CeRhBi (space group No. 62)
functional: DFT-PBE
net magnetic moment μ: 0.00 Bohr magnetons per atom

RbNaCoO3 (space group No. 15)
functional: r2SCAN+U
net magnetic moment μ: 0.00 Bohr magnetons per atom

BaAg2O4 (space group No. 88)
functional: DFT (r2SCAN)
net magnetic moment μ: 0.00 Bohr magnetons per atom

CdI2-type MgI2
functional: r2SCAN+rVV10
net magnetic moment μ: 0.00 Bohr magnetons per atom

LaMgSnI (space group P-3m1)
functional: DFT-PBE
net magnetic moment μ: 0.00 Bohr magnetons per atom

BaNiO2 (space group Cmcm)
functional: r2SCAN+rVV10
net magnetic moment μ: 0.00 Bohr magnetons per atom

SrIr2Si2 (space group No. 139)
functional: DFT (r2SCAN)
net magnetic moment μ: 0.00 Bohr magnetons per atom

MgIr5B4 (space group No. 65)
functional: DFT (r2SCAN)
net magnetic moment μ: 0.00 Bohr magnetons per atom

Fe3Cl7 (space group P1)
functional: r2SCAN+U+rVV10
net magnetic moment μ: 0.00 Bohr magnetons per atom

SrHfF6 (space group No. 163)
functional: hybrid DFT (HSE06)
net magnetic moment μ: 0.00 Bohr magnetons per atom

Na2CoO3 (space group No. 36)
functional: r2SCAN+U+rVV10
net magnetic moment μ: 0.00 Bohr magnetons per atom

MgV2F6 (space group No. 3)
functional: DFT-PBE
net magnetic moment μ: 0.33 Bohr magnetons per atom